compound	space group	method	result
Au4SnGe3As4	P1	r²SCAN	frequency of the highest optical mode at Γ in the computed cell 255.4 cm⁻¹; energy of mixing ΔE_mix (reference states: AuSnAs and AuGeAs, both in space group C2) 7.855 meV per atom
Lu2O2HF	R3m	PBE0-1/3	frequency of the highest optical mode at Γ in the computed cell 1064 cm⁻¹; energy of mixing ΔE_mix (reference states: LuOH and LuOF, both in space group R-3m) 13.23 meV per atom
LaNbO4 (lanthanum niobium oxide)	I41/amd	r²SCAN	frequency of the highest optical mode at Γ in the computed cell 878.1 cm⁻¹
ZnAl2S4 (zinc aluminum sulfide)	P-42m	GGA-PBEsol	frequency of the highest optical mode at Γ in the computed cell 472.4 cm⁻¹